crystal & symmetry & case & theory & remark & result & measured \\
\hline
Ca2Ga7Ge & P-4m2 & neutral Ga interstitial, 30-site supercell, all Δμ = 0 relative to the elemental phases & PBEsol & - & E_form 1.88 eV & - \\
Al5CuNi2 & R3m & - & MACE-MPA-0 (machine-learned potential) & - & lowest ω_opt(Γ) (< 0 if imaginary) 49.44 cm-1 & - \\
monoclinic LaO4Ta & - & Sr dopant on a La site, 1 out of 4 & B3LYP & - & theoretical widest gap in the density of states around E_F 3.223 eV; theoretical energy separation between the highest filled and lowest empty states 2.037 eV; net spin magnetic moment per cell 1 μ_B; maximum local spin moment 0.481 μ_B & - \\
AsRhS(010) surface & Pca21 & 17.3-Å-thick slab & LDA & - & E_vac − E_VBM 5.10 eV & - \\
N3Nb2Zr & P-6m2 & neutral N vacancy defect (site 1 of 3), 48-site supercell, all Δμ = 0 relative to the elemental phases & MACE-MPA-0 (machine-learned potential) & - & E_form 2.18 eV & - \\
Al4Cu7Ga & P-1 & - & HSE06 & - & DOS within ~0.4 eV of E_F 0.179 states/eV per atom & - \\
AlB2-type B2Ti & P6/mmm & - & vdW-DF-C09 & - & DOS within ~0.4 eV of E_F 0.141 states/eV per atom & - \\
Al3AsN2 & P63mc & Zn dopant on an Al site (next to 4 N), 1 out of 24 & HSE06 & - & DOS within ~0.4 eV of E_F 0.061 states/eV per atom & - \\
FeGa2Zr6 & P-62m & - & r2SCAN-L & - & DOS within ~0.4 eV of E_F 1.089 states/eV per atom & - \\
AgPtRu2(11-20) surface & R3m & 8.1-Å-thick slab & BEEF-vdW & - & work function Φ 4.79 eV & - \\
Pt5S2Se6Te2 & Cm & neutral Pt vacancy defect (next to 2 S, 3 Se and 1 Te), supercell of 30 atoms & r2SCAN+D3(BJ) & - & DOS within ~0.4 eV of E_F 0.297 states/eV per atom & - \\
K2O3Pb2 & I213 & Ga dopant on a Pb site, 1 out of 8 & LDA & doubtful: it includes the strain energy of another functional's geometry & ΔE_sub -0.21 eV & - \\
SrFeB & P4/nmm & - & HSE06 & - & DOS within ~0.2 eV of E_F 0.359 states/eV per atom; spin polarization P close to the Fermi level 9.88 %; maximum local spin moment 1.445 μ_B & - \\
ordered SrSe0.8Te0.2(001) surface & I4/m & 12.6-Å-thick slab & r2SCAN & - & electron affinity χ 2.13 eV & - \\
Co2Fe5NiPt2 & P4mm & - & HSE06 & - & net spin moment 2.16 Bohr magnetons per atom & - \\
Ni3PdPt & Pm & - & HSE06 & doubtful: it includes the strain energy of another functional's geometry & formation enthalpy -0.26 eV/atom & - \\
PtPd3Ag2 & P21/m & (001) surface, 8.4 Å film & vdW-DF-C09 & doubtful: it includes the strain energy of another functional's geometry & surface energy γ 1.89 J/m^2 & - \\
F6GeTl2 & Fm-3m & - & HSEsol & - & theoretical energy gap 5.91 eV & - \\
LiS2Sb & R-3 & - & PBEsol & - & theoretical widest gap in the density of states around E_F 0.928 eV; theoretical energy separation between the highest filled and lowest empty states 0.928 eV & - \\
La2N2Pt & I4/mmm & - & optB88-vdW & doubtful: it includes the strain energy of another functional's geometry & formation enthalpy -1.43 eV/atom & - \\
TiNi3Al4 & I4/mmm & (100) surface, 5.8 Å film & HSEsol & - & work function Φ 4.59 eV & - \\
Ag5AuTe8 & I-4 & neutral C interstitial, supercell of 28 atoms & HSE06 & - & theoretical widest gap in the density of states around E_F 0.605 eV; theoretical energy separation between the highest filled and lowest empty states 0.605 eV & - \\
Ba2MgP2(100) surface & Cmc21 & 6.6-Å-thick slab & HSE06 & - & theoretical energy gap 0.70 eV & - \\
Ba2Ag3GaSn4 & P-4m2 & - & SG4 & - & DOS within ~0.4 eV of E_F 0.407 states/eV per atom & - \\
O4Sn3Zn & Amm2 & Ga dopant on a Zn site (site 1 of 2), 1 out of 4 & r2SCAN+rVV10 & - & theoretical widest gap in the density of states around E_F 0.502 eV; theoretical energy separation between the highest filled and lowest empty states 0.502 eV & - \\
MnTe2 & P-3m1 & - & rVV10+SOC & - & DOS within ~0.2 eV of E_F 0.571 states/eV per atom; maximum local spin moment 3.247 μ_B; max. abs. orbital moment on a single atom 0.076 μ_B & MnTe2 (pyrite, Pa-3): ordered moment = 5 μB (for Mn) \\
InNi6Sn & P4/mmm & neutral Ni vacancy defect (next to 8 Ni and 4 Sn), supercell of 32 atoms & PBEsol & - & average outward displacement of the defect's nearest neighbors -0.010 Å; largest displacement of a host atom 0.081 Å & - \\
AgAl2Ti(100) surface & I-4m2 & 5.8-Å-thick slab & PBEsol & - & work function Φ 4.14 eV & - \\
BaMg2AgGa & I4mm & La substituting for Ba, 1 in 5 & r2SCAN & - & DOS within ~0.4 eV of E_F 0.642 states/eV per atom & - \\
Cl6InNa3 & R-3 & neutral Na vacancy defect (site 2 of 2), supercell of 30 atoms & r2SCAN & - & average outward displacement of the defect's nearest neighbors 0.008 Å; largest displacement of a host atom 0.094 Å & - \\
AsFeO4(100) surface & Pmn21 & 11.6-Å-thick slab & PBEsol+U & not the ground state & net spin moment 0.83 Bohr magnetons per atom & - \\
As2GaIn5Sb4(100) surface & C2 & 6.7-Å-thick slab & HISS & - & electron affinity χ 4.32 eV & - \\